According to N12, Zn3Se2Te (I-4m2) (remark: doubtful) has a direction-averaged optical dielectric constant of 7.708 and a static refractive index n(0) averaged over directions of 2.776. At the r2SCAN meta-GGA level, the (11-20) KSmS2 surface (R-3m) (t_film = 4.1 Å) shows a surface energy per unit area of 0.54 J m⁻².